{"formula": "orthorhombic ZrHfN₂", "sg": "Pmmn, no. 59", "xc": "r2SCAN+D3(BJ)", "formation enthalpy [eV per atom]": -2.00}
{"formula": "orthorhombic Ag₂Au₂TeSe", "sg": "Cmm2, no. 35", "xc": "MACE-MPA-0+D3(BJ) (machine-learned potential)", "elastic Debye temperature θD [K]": 133.8}
{"formula": "monoclinic Bi₄S₄I₃Cl", "sg": "Cm, no. 8", "xc": "HSE06+D3(BJ)", "calculated Eg (direct) [eV]": 2.377}
{"formula": "ZrGe", "sg": "Cmcm", "xc": "WC", "DOS near EF (about ±0.2 eV) [states/eV per atom]": 0.357, "Fermi velocity averaged over the Fermi surface [10⁵ m/s]": 4.163}